PET-OMat-S (machine-learned potential) predicts that TiSb2 (space group I4/mcm) (biaxially strained by +0.5% in the (001) plane) has an elastic strain energy of 0.551 meV per atom and a mean biaxial stress (tension positive) of 0.761 GPa.
SevenNet-0 (machine-learned potential) gives BN (space group F-43m) (+1% biaxial strain in the (111) plane, other dimensions held) an elastic strain energy of 3.479 meV per atom and a mean biaxial stress (tension positive) of 9.255 GPa.
PBE predicts that wurtzite GaN (space group P63mc) (+0.75% biaxial strain in the (0001) plane) has an elastic strain energy of 1.474 meV per atom and a mean biaxial stress (tension positive) of 2.941 GPa.
PET-OMat-S (machine-learned potential) predicts that Si2CSn (space group Fmm2) (under uniaxial strain of +2% in the [001] direction) has an elastic strain energy of 3.541 meV per atom and a σ (uniaxial, tension positive) of 3.049 GPa.
CHGNet 0.3.0 (machine-learned potential) predicts that delafossite AgInO2 (space group R-3m) (-0.5% biaxial strain in the (0001) plane) has an elastic strain energy of 0.333 meV per atom and a mean biaxial stress (tension positive) of -0.667 GPa.
WC predicts that rock salt PbS (+3% biaxial strain parallel to (111), zero out-of-plane strain) has an elastic strain energy of 18.52 meV per atom and a mean biaxial stress (tension positive) of 3.578 GPa.
SevenNet-0 (machine-learned potential) predicts that B2NP (space group I-42d) (+1.5% biaxial strain parallel to (110), zero out-of-plane strain) has an elastic strain energy of 4.518 meV per atom and a mean biaxial stress (tension positive) of 5.566 GPa.
PBEsol+D3 predicts that GaBP2 (space group P3m1) (biaxially strained by +3% in the (0001) plane) has an elastic strain energy of 20.70 meV per atom and a mean biaxial stress (tension positive) of 6.731 GPa.
Tersoff (force field) predicts that 2H-SiC (+1.6% biaxial strain parallel to (0001), zero out-of-plane strain) has an elastic strain energy of 9.700 meV per atom and a mean biaxial stress (tension positive) of 9.062 GPa.
LDA predicts that InGaN2 (space group P3m1) (-2% biaxial strain in the (0001) plane) has an elastic strain energy of 10.38 meV per atom and a mean biaxial stress (tension positive) of -6.471 GPa.
SevenNet-0 (machine-learned potential) predicts that beta-Sn (space group I41/amd) (+1.5% biaxial strain in the (001) plane) has an elastic strain energy of 2.581 meV per atom and a mean biaxial stress (tension positive) of 0.929 GPa.
PET-OMAD-S (machine-learned potential) predicts that cubic BaF2 (space group Fm-3m) (-1.5% uniaxial strain along [110]) has an elastic strain energy of 0.809 meV per atom and a σ (uniaxial, tension positive) of -0.892 GPa.